Simulation summary

- W3Ti2SiC6 in P-62m: MACE-MPA-0 (machine-learned potential) (remark: doubtful: the cell and its end members may not have kept one structure) ΔE_mix vs. P3m1 WSiC2 and P3m1 WTiC2 66.57 meV/atom